Simulation summary

orthorhombic Ga1 Ge1 Hf1(010) slab (space group Cmcm) / the study of adsorption in the RPA (on RPBE's orbitals and structures) / ΔE_RPA(top − best non-top site) for CO: -0.55 eV
Sc4MgAg3 (space group Pmmm) / DFT-r2SCAN / total magnetic moment per atom: 0.00 μ_B/atom
orthorhombic ruthenium diboride(001) slab / DFT-PBEsol / E_surf: 3.17 J/m^2
BiGa2S4 (space group P4/nnc) / DD-RSH-CAM with spin-orbit coupling / calculated DD-RSH-CAM minimum direct gap minus fundamental gap: 0.23 eV